formula & space group & system & theory & remark & result \\
\hline
Ti-Mo-Al compound Ti3MoAl8 & Imm2 & neutral O interstitial (O_i), supercell size: 24 atoms & DFT-PBE & - & near-Fermi-level density of states (DOS, window half-width ≈ 0.4 eV) 0.568 states/eV per atom \\
ScNi2Si2 & I4/mmm & - & DFT-PBE & doubtful: the average over energy may be far from the value at the Fermi level itself, and can even change the other way & near-Fermi-level density of states (DOS, window half-width ≈ 0.4 eV) 0.637 states/eV per atom \\
ZrWS3Se & P3m1 & - & rev-vdW-DF2 & doubtful: the average over energy may be far from the value at the Fermi level itself, and can even change the other way & near-Fermi-level density of states (DOS, window half-width ≈ 0.4 eV) 0.255 states/eV per atom \\
sodium scandium bismuth antimonide NaScBi2Sb2 & Amm2 & - & DFT (LDA) & - & near-Fermi-level density of states (DOS, window half-width ≈ 0.4 eV) 0.418 states/eV per atom \\
TaTi5C4Si2 & P3m1 & Ga replacing Si (Ga_Si) (12-fold site), 16.7% Ga-doped & r2SCAN+rVV10 & - & near-Fermi-level density of states (DOS, window half-width ≈ 0.4 eV) 0.297 states/eV per atom \\
ordered In0.5Ga0.5Te & P4/mmm & - & DFT-r2SCAN & - & near-Fermi-level density of states (DOS, window half-width ≈ 0.4 eV) 0.404 states/eV per atom \\
ordered Zr0.5Ti0.5Si & Pmn21 & neutral Si vacancy (V_Si) (next to 2 Si, 3 Ti and 4 Zr), supercell size: 32 atoms & DFT-PBEsol & - & near-Fermi-level density of states (DOS, window half-width ≈ 0.4 eV) 0.502 states/eV per atom \\
ordered Sn0.75Ge0.25 & P-4m2 & - & DFT-r2SCAN & - & near-Fermi-level density of states (DOS, window half-width ≈ 0.4 eV) 0.072 states/eV per atom; ΔE_mix vs. Fd-3m Ge and Fd-3m Sn 40.44 meV per atom \\
ordered Hf0.25Zr0.25Ti0.5N & Pmmm & neutral Hf vacancy (V_Hf), supercell size: 32 atoms & DFT-PBE & - & near-Fermi-level density of states (DOS, window half-width ≈ 0.4 eV) 0.395 states/eV per atom \\
thorium technetium silicide ThTc2Si2 & I4/mmm & neutral Si on the Tc site (Si_Tc), +1.6% biaxial epitaxial strain on (001) (ordered-phase indexing), 25-atom simulation cell & AM05 & - & near-Fermi-level density of states (DOS, window half-width ≈ 0.4 eV) 0.765 states/eV per atom \\
ZrSeTe & P-6m2 & - & DFT (LDA) & - & near-Fermi-level density of states (DOS, window half-width ≈ 0.4 eV) 0.573 states/eV per atom \\
SnGe3 & P3m1 & neutral Sn vacancy (next to 1 Ge and 3 Sn), 36-atom cell & DFT-PBEsol & - & near-Fermi-level density of states (DOS, window half-width ≈ 0.4 eV) 0.220 states/eV per atom \\
FeB-type hafnium monosilicide & - & neutral native Si interstitial (Si_i), supercell size: 32 atoms & r2SCAN+D3(BJ)-ATM & - & near-Fermi-level density of states (DOS, window half-width ≈ 0.4 eV) 0.307 states/eV per atom \\
ordered AgSbTe0.5Se1.5 & I4/mmm & - & DFT-PBEsol & - & near-Fermi-level density of states (DOS, window half-width ≈ 0.4 eV) 0.386 states/eV per atom \\
TaWMo2S8 & Pmm2 & neutral W-on-S antisite (next to 1 Mo and 2 W), 24-atom cell & DFT-r2SCAN & - & near-Fermi-level density of states (DOS, window half-width ≈ 0.4 eV) 0.210 states/eV per atom \\
Si2CGe & P-4m2 & neutral Li interstitial, 32-atom cell & PBE+D3(BJ) & - & near-Fermi-level density of states (DOS, window half-width ≈ 0.4 eV) 0.179 states/eV per atom \\